## the aqueous cleavage of the Si-Si bond of Si(SiH3)2(OH)-SiH3 (a cluster model of silicon) by HF, 2 further explicit waters, etchant at 1 mol/L, associative path
PBE0-D3(BJ)/SMD//B3LYP-D4 results
remark: this method missed its lab check
Gibbs free energy of the reactant complex relative to the separated reactants at 25 °C: 17.0 kJ mol⁻¹
Gibbs activation energy ΔG‡ of TS1 measured from the separate reactants (2 H transfers with formation of the Si-F bond, 25 °C): 70.5 kJ mol⁻¹
relative Gibbs energy of the intermediate adduct (25 °C, separated reactants taken as zero): 68.2 kJ mol⁻¹
G(TS2) − G(separated reactants) for Si–Si breaking with 2 H transfers at 25 °C: 109.2 kJ mol⁻¹
relative free energy of the product complex (PC) at 25 °C, with the sum of the isolated reactants set to zero: -61.7 kJ mol⁻¹

## (111) face of bare copper, ordered monolayer of the carboxylic acid C3H6O2 (R-COOH → RCOO* + ½ H2, R = ethyl), areal density 3.64 nm⁻², 1-molecule supercell
rev-vdW-DF2 results
remark: not checked against measurements
average reaction energy per adsorbate (uncoated surface and gas as reference, negative = favourable): -0.70 eV
reaction energy per unit area relative to the uncoated surface and gas-phase molecules (negative = favorable): -2.5 eV/nm²
work function of the unfunctionalized surface: 5.07 eV

## gaseous Co(dmap)3, dmap: 1-dimethylamino-2-propoxo
r2SCAN-D4//PBE0-D3(BJ) results
remark: a ground state's spin is unsure
energy of the quintet relative to the triplet: 4.6 kJ/mol
relative energy of the broken-symmetry singlet (triplet = 0): 10.2 kJ mol⁻¹

## CaCu5-type YCu5 in P6/mmm, (11-20) top surface, current in that plane and perpendicular to [0001], single crystal with fully diffuse surfaces
r2SCAN + a Boltzmann size-effect model results
remark: not checked against measurements; its bulk resistivity comes from a calculation that missed its lab check
ρ_film (5 nm, 295 K): 27.6 μΩ·cm
ρ_film (10 nm, 295 K): 19.6 μΩ·cm
ρ_film (20 nm, 295 K): 15.4 μΩ·cm

## gaseous GaMe3(PH3), name: trimethyl(phosphine)gallium
CCSD(T)//ωB97X-D3(BJ) results
remark: not checked against measurements; the ion is at best metastable
negative-ion vertical detachment energy: 0.86 eV

## slab model of the orthorhombic Pca21 Hf0.5Zr0.5O2 (101) surface (free-standing, 6 cation layers), spontaneous polarization along c, Hf and Zr on alternating atomic planes, 1 F⁻ per 37 Å² added at the positive surface with an equal number of O exchanged for F at the negative one
r2SCAN+rVV10 results
remark: not checked against measurements
polar displacement at the film center normalized to the bulk value (along the bulk polar direction): 104 %
magnitude of the in-plane relative cation–anion displacement in the middle of the slab: 0.205 Å
surface-normal component of the polar displacement at mid-thickness (cations vs. anions, toward the positive face): 0.221 Å

## reaction Ni(tmeda)Cl2* + H* → Ni(tmeda)Cl* + HCl* on Ni(111), tmeda: tetramethylethylenediamine
rev-vdW-DF2 results
remark: this method puts whole depositions too far uphill
reaction energy E_rxn, non-interacting separate adsorbates: 0.57 eV

## Cl substituting for Al at the coincidence interface of Al3Sc(111) with Si-terminated 3C-SiC(111), substituting on the most open Al site, one solute atom per 1.16 nm², matched at 4:13 surface cells, rotated by 13.9°, SiC strained by 4.1% and 4.1%
r2SCAN results
remark: not checked against measurements; an idealized interface, with no sites tried inside the SiC
bulk-to-segregation-site energy difference for the solute, substitutional in bulk Al3Sc as reference (negative = exothermic segregation): -1.30 eV

## interstitial hydrogen near the interface between amorphous Al2O3 and the underlying amorphous SiO2, 0.3 Å from interface 2 in a-SiO2, bonded to 1 O for q = +1 and to 1 Al for q = -1
TASK results
remark: one site in one model; the H stays a proton, with its electrons on the stack's own atoms; the same calculation in HSE06 missed its lab check
effective electron correlation energy, U_eff, of the defect in charge state 0: -2.76 eV

## the gas-phase reaction Mo2O4I4 → 2 MoO2I2
r2SCAN+rVV10//PBE0-D3(BJ) results
remark: not checked against measurements
dissociation enthalpy ΔH_diss at 298 K: 26.9 kJ mol⁻¹

## wurtzite ZnO doped with 8.33% Ca on the cation sites, unstressed, one Zn44Ca4O48 SQS, uniform polarity inversion across the flat-layer hexagonal state
r2SCAN results
remark: not checked against measurements
ferroelectric switching barrier: 103.1 meV per formula unit
total energy change on polarization reversal with the dopant configuration frozen: 0.0 meV per formula unit
ferroelectric polarization Ps along c, half of the total reversal 2P_s: 80.3 μC/cm2

## dissociation of adsorbed Ti(CH2)Cl3 into adsorbed TiCl3 and CH2 on Si-terminated C49 TiSi2(021) (lattice parameters a < c < b)
r2SCAN+rVV10//rev-vdW-DF2 results
remark: this method puts whole depositions too far uphill; the surface itself rearranges
reaction energy E_rxn, non-interacting separate adsorbates: -0.44 eV

## AlCl* + H* -> Al* + HCl* on RhAl(110) (Al/Rh termination)
rev-vdW-DF2 results
remark: this method puts whole depositions too far uphill
reaction energy E_rxn, non-interacting separate adsorbates: 2.29 eV

## the aqueous cleavage of the Si-O bond of Si(OH)3-OSiH3 (a cluster model of SiO2) by water, 2 further explicit waters, in pure water, associative path
r2SCAN-D4/SMD//B3LYP-D4 results
remark: this method missed its lab check; the change with temperature is unreliable
per-bond log10 TST rate (rate in s⁻¹) in water alone at T = 80 °C: -0.4
per-bond log10 TST rate (rate in s⁻¹) in water alone at T = 160 °C: 0.1

## diamond cubic Si in Fd-3m, N on Si's site next to interstitial O, charge -1, atom: N with 3 Si at 1.78 to 1.84 Å, part of the defect
PBEsol ΔSCF on r2SCAN geometries results
remark: such values missed their lab check; one k-point can split like atoms by about 0.3 eV
ΔEB(N 1s) relative to N_Si (q = -1): -0.03 eV

## short-circuited MIM structure (insulator: wurtzite GaN(0001), electrodes: CoAl(110)), 8 cation layers, CsCl-type CoAl pseudomorphic to the film, single ferroelectric domain, abrupt junctions
RPBE on r2SCAN+rVV10 geometries results
remark: not checked against measurements; sensitive to spin
out-of-plane internal field E_int in the film (positive if parallel to the polarization): 4.3 MV/cm